Calculated properties

* aqueous conversion of [Co(C3H3O4)(H2O)5]²⁺ (octahedral, singlet, ligand bound by 1 carboxyl O, protonated at carboxyl O) to [Co(C3H3O4)(H2O)4]²⁺ (octahedral, singlet, ligand bound by 2 carboxyl O, protonated at carboxyl O), balanced by liquid water; ligand, in any protonation state: malonate: LC-ωPBE-D3(BJ)/SMD//B3LYP-D4 with no outer waters (remark: not checked against measurements) standard Gibbs energy difference (products − reactants) at 25 °C -1.9 kJ mol⁻¹
* one Cs atom on free-standing monolayer 1H-WSe2 with two neighbouring Se vacancies in the upper face: HSE06+rVV10 on r2SCAN+rVV10 geometries (remark: the same calculation in r2SCAN+rVV10 missed its lab check) E_b at the lowest-energy site, relative to the free atom (positive = bound) 2.77 eV, relative energy of the permeation transition state (reference: isolated atom) 6.83 eV, energy of the most strongly bound site measured from the adatom state on the pristine sheet -1.35 eV, energy difference between the penetration transition state and an adatom on the pristine sheet, positive if the transition state is higher 8.24 eV
* hexagonal cobalt in P63/mmc, randomly located boron interstitial defects (B_i), concentration of 12.0 per 100 lattice sites, magnetic moments initialized parallel, no lattice vibrations, isotropic average: PBEsol + Kubo-Greenwood (remark: not checked against measurements; functionals differ widely on it; from only two cells; many defects may have changed form on relaxing; a cell changed shape, which a film might not allow) ρ_0↑ (↑ = spin parallel to the starting moments) 66 micro-ohm cm, spin-down residual resistivity (spin antiparallel to the initial moments) 190 micro-ohm cm
* InGaZnO4 in P2/m, Ir on Ga's site, Ga and Zn ordered in rows, charge 0, spin 1, about Cs symmetry, nucleus: Ga with 5 O at 1.91 to 2.04 Å, 3.12 Å from the atom with the most spin: DD-PBE0 on HSE06 geometries ⁶⁹Ga quadrupole coupling constant 11.3 MHz, atomic spin population (Voronoi partitioning) -0.002 electrons
* clean Mo(110) surface, band of the skeletal bend at C bonded to three C and Ru (the 2nd highest in wavenumber of 3 such; 2 modes per cell) at the reacting site after the step Ru(dmbd)(CO)3 → Ru(dmbd)(CO)2* + CO* (dmbd = 2,3-dimethylbutadiene), lateral cell size 1.1 nm²: r2SCAN+rVV10 (remark: not checked against measurements; the product may have lower forms) out-of-plane IR intensity per cell 0.4 km/mol
* hexagonal tantalum nitride in P-6m2, suspended (0001)-oriented film, 0.72 nm in thickness,, ordered array of 6.7 fluorine adatoms per nm² on the upper face of 5 atomic layers ending in tantalum on both sides: DFT-r2SCAN (remark: magnetic here, unlike the bulk, perhaps spuriously; not relaxed again in its lowest spin state) adsorption height of F relative to the highest film atom 1.37 Å, shortest F–Ta adsorbate–substrate distance 2.19 Å
* inverse spinel zinc orthostannate in P4122, Re_Zn center, Wyckoff 4a site, 6-fold coordinated by O, mean neighbour distance 2.13 Å: DD-RSH-CAM (remark: a further charge may be stable) lowest stable charge state 0.00 e
* shorted FeCAP made of (001)-oriented Pca21 HfO2 and Au(111) electrodes, t_FE = 8 cation layers, Au (fcc) strained to the FE, abrupt interfaces, single domain, P referenced to Fm-3m fluorite: LDA on r2SCAN+rVV10 geometries (remark: the same calculation in r2SCAN+rVV10 missed its lab check; an electrode reconstructed; includes any change in the interface's bonding) n-type Schottky barrier for P away from the electrode relative to P toward it -0.10 eV
* reaction Sc(acac)3* → Sc(acac)2* + acac* on Al/Sc-terminated Al3Sc(111) precovered with 10.3 Sc per nm², 2.03 nm² cell, acac: acetylacetonate: rev-vdW-DF2 (remark: this method missed its lab check on clean surfaces' barriers; the surface itself rearranges; it may split as it lands; the saddle has no imaginary mode on a rigid slab) reaction barrier measured from the adsorbed reactant 0.40 eV
* lone Cl ad-atom on Fe(100): RPBE closest Fe separation at the diffusion saddle point (lowest-barrier hop) 2.46 Å, height above the topmost atom of the clean surface at the saddle point of the lowest-barrier hop 1.99 Å, Bader charge at the transition state of the lowest-barrier hop -0.66 e, absolute value of the Hirshfeld-projected spin moment on the adatom, easiest-hop TS 0.15 Bohr magnetons
* water-induced rupture of the Ge–Ge bond in the model germanium cluster Ge(GeH3)3-GeH3 with the aid of H3PO4 in aqueous medium, direct mechanism with no adduct intermediate, 3 additional explicit waters, etchant concentration 1 mol/L: LC-ωPBE-D3(BJ)/SMD//B3LYP-D4 (remark: this method missed its lab check) complexation free energy at 25 °C (reactant complex minus separated reactants) 23.0 kJ mol⁻¹, Gibbs free energy change from the isolated reactants to the first transition state, where the germanium–oxygen bond forms and the germanium–germanium bond breaks, at 25 °C 189.7 kJ mol⁻¹, ΔG(INT) relative to isolated reactants (bond cleaved, new group on central atom, T = 25 °C) 181.4 kJ mol⁻¹
* In-Ga-Zn oxide (amorphous, 1:4:1 metal atomic ratio), O atom (bonded to 3 Ga; 3.24 Å from the defect) at an O vacancy (charge 0; the missing O was bonded to 1 In, 1 Ga and 1 Zn; nearest metals Ga at 1.5 Å, In at 1.6 Å, Zn at 2.2 Å, Ga at 3.3 Å and Ga at 3.6 Å): DFT-r2SCAN (remark: such values missed their lab check; a learned potential made the glass) NQCC C_Q for ¹⁷O 5.57 MHz, η (EFG) 0.17